First-principles data

α-cristobalite SiO$_{2}$(101) surface with 2.4 OSi(CH3)3 and 2.4 OH groups per nm², reacted hexafluorobutadiene (turned into C5H3F6 (with CH3 from the slab, on Si)), surface concentration Γ = 0.61 nm⁻²; r2SCAN on r2SCAN+rVV10 geometries (remark: one of several forms of this termination; other products may be lower); adsorbate-induced VL shift vs. the surface before adsorption: 0.34 eV